| Crystal | System | Method | Shortest nonbonded C···Al distance between adsorbate C and surface Al [angstrom] | Largest change in Co-C bond length on adsorption [angstrom] | Largest C-C bond length change upon adsorption [angstrom] |
|---|---|---|---|---|---|
| CoCp2 adsorbed on bare Al(111) | intact molecule, surface coverage 0.91 nm^-2 | r2SCAN+rVV10 | 3.20 | -0.036 | 0.011 |